Computed values

At the DFT (PBEsol) level, HgCN2 (I-42d, tetragonal) shows a bulk modulus B_0 of 28 GPa.
At the DFT (PBEsol) level, TaNi6Si4 (P-6m2, hexagonal) shows a bulk modulus B_0 of 219 GPa.